Computed values

Calculations on Sc₅ZrCo₄ in P4/mmm, #123 with r2SCAN yield a magnetic moment of 0.00 μ_B/atom.
With r2SCANh, we obtain for Cu₃SiO₄ in C2, #5 a magnetic moment of 0.00 μ_B/atom.
With r2SCAN, we obtain for YMnSi in Pnma, #62 a magnetic moment of 0.00 μ_B/atom.
Calculations on Cu₂CdGeTeS₃ in Cm, #8 with r2SCAN yield a magnetic moment of 0.00 μ_B/atom.
Calculations on RbSc₅S₈ in C2/m, #12 with r2SCAN yield a magnetic moment of 0.00 μ_B/atom.
With r2SCAN, we obtain for K2HfSi3O9 in P63/m a magnetic moment of 0.00 μ_B/atom.
Calculations on Mn3Se2S4 in P21/c with r2SCAN yield a magnetic moment of 0.00 μ_B/atom.
Calculations on YCo2Ge2 in I4/mmm with r2SCAN yield a magnetic moment of 0.00 μ_B/atom.